reaction Al(N(CH3)2)3* → Al(N(CH3)2)2* + N(CH3)2* on Al/Sc-terminated Al3Sc(111) precovered with 3.4 N(CH3)2 per nm², supercell area of 2.03 nm² | optB88-vdW//rev-vdW-DF2 (remark: the same calculation in rev-vdW-DF2 missed its lab check on clean surfaces' barriers; the layer rearranges into a higher form than its reference, and a lower one may exist) | E_TS − E_IS, with the adsorbed reactant as initial state 0.58 eV
reaction TiCpCl3* → TiCl3* + (Cp)* on Al-terminated γ-TiAl(110) precovered with 6.6 H per nm², supercell area of 1.37 nm² | rev-vdW-DF2 (remark: this method missed its lab check on clean surfaces' barriers; the layer rearranges into a lower form than its reference; counts from the reactant's rearranged layer; the top may be too high, as its layer is in a higher form than the reactant's; DFT didn't follow the whole path) | E_TS − E_IS, with the adsorbed reactant as initial state 0.98 eV
HCOOH* dissociation to CHOH* and O* on Rh(111) with 1.9 preadsorbed methylcyclopentadienyl groups per nm², supercell area of 1.57 nm² | RPBE//rev-vdW-DF2 (remark: the reactant is unbound in this method, so this means little) | E_TS − E_IS, with the adsorbed reactant as initial state 1.10 eV
reaction Zr(cyclo[CCHCHCHCH])(CH3)2(Cp)* → Zr(CH3)2(Cp)* + cyclo[CCHCHCHCH]* on Si-terminated ZrSi2(021) (axes c < a < b) | r2SCAN+rVV10//rev-vdW-DF2 (remark: the same calculation in rev-vdW-DF2 missed its lab check; the path may rise further; only an estimate, as no saddle converged) | E_TS − E_IS, with the adsorbed reactant as initial state 1.48 eV
reaction Co(EtCp)* → Co* + (EtCp)* on Co/Si-terminated CoSi2(110) | rev-vdW-DF2 (remark: this method missed its lab check) | E_TS − E_IS, with the adsorbed reactant as initial state 0.36 eV
reaction Al(CH3CH(CH2)CH3)3Cl* → Al(CH3CH(CH2)CH3)2Cl* + CH3CH(CH2)CH3* on Al/Cu-terminated θ-CuAl2(101) | RPBE//rev-vdW-DF2 | E_TS − E_IS, with the adsorbed reactant as initial state 0.50 eV
I atom transfer from adsorbed AlH₂I to the Al-terminated Ni₂Al₃(101̄1) surface, leaving AlH₂* | optB88-vdW//rev-vdW-DF2 (remark: the same calculation in rev-vdW-DF2 missed its lab check) | E_TS − E_IS, with the adsorbed reactant as initial state 0.24 eV | apparent activation barrier, referenced to the gas-phase reactant -2.31 eV
the reaction SiH3CH3* → CH3* + SiH3* on Si-terminated NiSi2(111) precovered with 1.7 PF3 per nm², 1.15 nm² cell | optB88-vdW//rev-vdW-DF2 (remark: the same calculation in rev-vdW-DF2 missed its lab check on clean surfaces' barriers) | E_TS − E_IS, with the adsorbed reactant as initial state 1.67 eV | apparent activation barrier, referenced to the gas-phase reactant 1.25 eV